Computed values

Q: What does PBEsol give for neutral Va(Sn) in Sn3Zn6Sr2 in P31m (vs. pure elements, 33 atoms/cell)?
A: The energy of formation is 1.10 eV.

Task: estimate the LDA result for a neutral Sc vacancy (next to 2 Sb and 4 Te) in Sc5SbTe4 in I4/m (30-atom cell, from the pure elements) (remark: doubtful: it includes the strain energy of another functional's geometry).
Answer: energy of formation 1.05 eV

Q: What does r2SCAN+rVV10 give for neutral Va(S) in NiPd3S4 in P4_2/m (vs. pure elements, 32 atoms/cell)?
A: The energy of formation is 3.42 eV.

Q: What does optPBE-vdW give for neutral Va(Cr) in CrTi2N3 in P-3m1 (vs. pure elements, 48 atoms/cell) (remark: doubtful: it includes the strain energy of another functional's geometry)?
A: The energy of formation is 0.90 eV.

Task: estimate the TM result for neutral Na(Ag) in AgNaF2 in P6_3/mmc (vs. pure elements, 32 atoms/cell) (remark: doubtful: it includes the strain energy of another functional's geometry).
Answer: energy of formation -3.25 eV

Q: What does r2SCAN-L give for neutral Va(Ta) in CoTa4Si in P4/mcc (vs. pure elements, 24 atoms/cell) (remark: doubtful: it includes the strain energy of another functional's geometry)?
A: The energy of formation is 3.50 eV.

Task: estimate the HSE06 result for neutral Va(Cu) in Zn6CuIr in Pmm2 (vs. pure elements, 32 atoms/cell) (remark: doubtful: it includes the strain energy of another functional's geometry).
Answer: energy of formation 0.56 eV

Q: What does GAM give for neutral Va(Ti) (site 2 of 2) in Ti4HfC5 in R-3m (vs. pure elements, 40 atoms/cell) (remark: doubtful: it includes the strain energy of another functional's geometry)?
A: The energy of formation is 8.21 eV.

Q: What does HSE06 give for neutral Va(Sb) (5-fold site) in Pd4MgSr2Sb3 in P-4m2 (vs. pure elements, 30 atoms/cell) (remark: doubtful: it includes the strain energy of another functional's geometry)?
A: The energy of formation is 2.61 eV.

Task: estimate the r2SCAN result for a neutral Ti vacancy (next to 3 C and 3 N) in Ti3Cr2C2N3 in R-3m (40-atom cell, from the pure elements).
Answer: energy of formation 6.14 eV

Q: What does BEEF-vdW give for neutral Cu(Mo) (8-fold site) in CuMo4Nb5 in P4/mmm (vs. pure elements, 40 atoms/cell) (remark: doubtful: it includes the strain energy of another functional's geometry)?
A: The energy of formation is 0.85 eV.

Task: estimate the PET-OMat-S (machine-learned potential) result for neutral Mg(Co) in tetragonal magnesium cobalt hydride (vs. pure elements, 32 atoms/cell).
Answer: energy of formation 3.41 eV

Task: estimate the MACE-MPA-0 (machine-learned potential) result for a neutral vanadium-on-Sc antisite defect in Ga4V2Sc in I4/mmm (vs. pure elements, 28 atoms/cell).
Answer: energy of formation 1.89 eV

Task: estimate the PBEsol result for a neutral Au vacancy in NbAu2 in I4/mmm (27-atom cell, Nb-rich).
Answer: energy of formation 1.57 eV

Task: estimate the r2SCAN+rVV10 result for a neutral As-on-Al antisite in In3AlAs4 in P3m1 (32-atom cell, from the pure elements).
Answer: energy of formation 2.16 eV

Q: What does r2SCAN+rVV10 give for neutral Va(Pb) (site 2 of 3) in Pb3MgS3Se in P1 (vs. pure elements, 32 atoms/cell)?
A: The energy of formation is 2.56 eV.

Task: estimate the r2SCAN+rVV10 result for neutral Va(Mn) in Al4Cu3Mn in P4/mmm (vs. pure elements, 32 atoms/cell) (remark: doubtful: it includes the strain energy of another functional's geometry).
Answer: energy of formation 1.29 eV

Q: What does MACE-MPA-0 (machine-learned potential) give for neutral Cu(Mg) in CuMgP in F-43m (vs. pure elements, 24 atoms/cell)?
A: The energy of formation is 0.85 eV.

Q: What does HSE06 give for a neutral Mg-on-Sc antisite (site 1 of 2) in MgSc2GeO6 in R3 (40-atom cell, from the pure elements) (remark: doubtful: it includes the strain energy of another functional's geometry)?
A: The energy of formation is 5.79 eV.

Task: estimate the HSE06 result for neutral Va(Rh) in RhHf2 in Fd-3m (in the rhodium-rich limit, using a cell of 24 atoms) (remark: doubtful: it includes the strain energy of another functional's geometry).
Answer: energy of formation 3.64 eV

Task: estimate the LDA result for neutral Va(Se) (site 5 of 6) in Mo3TaSe6Te2 in P1 (vs. pure elements, 24 atoms/cell) (remark: doubtful: it includes the strain energy of another functional's geometry).
Answer: energy of formation 3.19 eV

Q: What does LDA give for neutral Va(As) in BeLiAs in P6_3mc (vs. pure elements, 72 atoms/cell) (remark: doubtful: it includes the strain energy of another functional's geometry)?
A: The energy of formation is 4.25 eV.

Q: What does MACE-MPA-0 (machine-learned potential) give for neutral Va(Ni) (6-fold site) in Ni7V6 in R-3m (in the nickel-rich limit, using a cell of 52 atoms)?
A: The energy of formation is 1.16 eV.

Q: What does r2SCAN give for a neutral P vacancy in SrLa2P in Cm (36-atom cell, from the pure elements)?
A: The energy of formation is 4.32 eV.

Task: estimate the PBEsol result for neutral Va(Al) (next to 4 Ag and 8 Al) in Al2AgTi in P4mm (vs. pure elements, 32 atoms/cell).
Answer: energy of formation 0.43 eV

Task: estimate the r2SCAN result for neutral Cu(i) in SnMgO2 in Aem2 (vs. pure elements, 32 atoms/cell) (remark: doubtful: it includes the strain energy of another functional's geometry).
Answer: energy of formation 1.97 eV

Task: estimate the PBEsol result for neutral Au(Sn) in SnAuPt6 in P4/mmm (vs. pure elements, 32 atoms/cell).
Answer: energy of formation 1.63 eV

Task: estimate the AM05 result for neutral Va(Sc) (site 2 of 3) in Sc5YN6 in P4/mmm (vs. pure elements, 48 atoms/cell) (remark: doubtful: it includes the strain energy of another functional's geometry).
Answer: energy of formation 9.38 eV

Q: What does r2SCAN+SOC give for neutral Va(Se) in InBiCu2Se4 in I-42m (vs. pure elements, 32 atoms/cell) (remark: doubtful: it includes the strain energy of another functional's geometry)?
A: The energy of formation is 1.65 eV.

Q: What does PBEsol give for neutral Nb(Ti) (site 3 of 3) in Al2NbTi3C2 in P3m1 (vs. pure elements, 32 atoms/cell)?
A: The energy of formation is 0.11 eV.

Q: What does r2SCAN+SOC give for a neutral Ge vacancy in SnGeSi6 in P3m1 (32-atom cell, from the pure elements) (remark: doubtful: it includes the strain energy of another functional's geometry)?
A: The energy of formation is 3.49 eV.

Task: estimate the PET-OMat-S (machine-learned potential) result for neutral Va(Si) in Ni2La2GeSi in P-6m2 (vs. pure elements, 24 atoms/cell).
Answer: energy of formation 2.24 eV